Computed values

According to DFT (r2SCAN), a neutral Zn vacancy in Pd5ZnSe (P4/mmm) (Zn-rich) (remark: ends as Pd on Zn's site beside a vacancy of Pd) has a change in total magnetization of 0.0 Bohr magnetons.

At the DFT (r2SCAN) level, a neutral Mo vacancy (V_Mo) in MoRu7 (P-6m2) (molybdenum chemical potential at its upper limit) (remark: ends as Ru on Mo's site beside a vacancy of Ru) shows a change in total magnetization of 0.0 Bohr magnetons.

At the DFT (r2SCAN) level, a neutral Pt vacancy (V_Pt) in L11 PtCu (platinum chemical potential at its upper limit) (remark: ends as Cu on Pt's site beside a vacancy of Cu) shows a change in total magnetization of 0.0 Bohr magnetons.

At the DFT (r2SCAN) level, a neutral Pd vacancy (V_Pd) in AgPdF6 (P-1) (palladium chemical potential at its upper limit) (remark: ends as Ag on Pd's site beside a vacancy of Ag) shows a change in total magnetization of 0.0 Bohr magnetons.

At the DFT (r2SCAN) level, a neutral Pt vacancy (V_Pt) in NiPtSi2 (P21/m) (platinum chemical potential at its upper limit) (remark: ends as Ni on Pt's site, 4.3 Å from a vacancy of Ni) shows a change in total magnetization of 0.0 Bohr magnetons.

According to DFT (r2SCAN), a neutral Mg vacancy in CaMg2Ni9 (R-3m) (Mg-rich) (remark: ends as Ni on Mg's site, 4.4 Å from a vacancy of Ni) has a change in total magnetization of 1.4 Bohr magnetons.

According to DFT (r2SCAN), a neutral Sn vacancy in Cu2ZnSnS4 (I-42m) (Sn-rich) (remark: ends as Cu on Sn's site beside a vacancy of Cu) has a change in total magnetization of 0.0 Bohr magnetons.

At the DFT (r2SCAN) level, a neutral Be vacancy (V_Be) in Cu2BeSiS4 (I-42m) (beryllium chemical potential at its upper limit) (remark: ends as Cu on Be's site beside a vacancy of Cu) shows a change in total magnetization of 0.0 Bohr magnetons.

At the DFT (r2SCAN) level, a neutral Ge vacancy (V_Ge) in orthorhombic Cu2GeSe3 (germanium chemical potential at its upper limit) (remark: ends as Cu on Ge's site beside a vacancy of Cu) shows a change in total magnetization of 0.0 Bohr magnetons.